{"compound": "PdPt2Si3", "space_group": "P4mm", "method": "PBEsol", "remark": "doubtful: it includes the strain energy of another functional's geometry", "formation enthalpy [eV per atom]": -0.63}
{"compound": "ZrSi5C3Ge3", "space_group": "P3m1", "method": "WC", "remark": "doubtful: it includes the strain energy of another functional's geometry", "formation enthalpy [eV per atom]": 0.23}
{"compound": "cesium rubidium lutetium selenide CsRbLu2Se4", "space_group": "P1", "method": "LDA", "remark": "doubtful: it includes the strain energy of another functional's geometry", "formation enthalpy [eV per atom]": -1.68}
{"compound": "CuSb2GaSe5", "space_group": "P3m1", "method": "rVV10", "formation enthalpy [eV per atom]": -0.23}